rev-vdW-DF2 predicts that SiCl2(ads) → SiCl(ads) + Cl(ads) on TiSi2(111) (C54 phase, Si termination, Si precoverage 17.6 nm⁻²) (in-plane cell area 1.36 nm²) (remark: this method missed its lab check on clean surfaces' barriers; the layer has a lower arrangement that the search missed; the surface itself rearranges; the layer rearranges into a lower form than its reference; the search may have missed a lower arrangement of the layer) has an E_TS − E(gas-phase reactant) of -2.11 eV and an E_TS(covered) − E_TS(clean), both relative to the gas phase of -0.64 eV.

RPBE//rev-vdW-DF2 predicts that cyclo[CH2CH2CH2CH2CH2]_ads → cyclo[CH2CH2CH2CH2CH]_ads + H_ads at the cobalt (0001) surface has an E_TS − E(gas-phase reactant) of 1.47 eV.

optB88-vdW//rev-vdW-DF2 predicts that the reaction Ru(dmbd)(CO)3* → Ru(CH3C(CH2)C(CH2)CH2)(CO)3* + H* on Al-terminated RuAl(100) precovered with 14.9 Al per nm² (1.61 nm² cell, dmbd: 2,3-dimethylbutadiene) (remark: the same calculation in rev-vdW-DF2 missed its lab check on clean surfaces' barriers; the layer is metastable; DFT didn't follow the whole path) has an E_TS − E(gas-phase reactant) of -0.89 eV and an E_TS(covered) − E_TS(clean), both relative to the gas phase of -0.24 eV.

RPBE//rev-vdW-DF2 predicts that the reaction SiH2I2* → SiH2I* + I* on Si-terminated CoSi2(111) has an E_TS − E(gas-phase reactant) of 0.80 eV.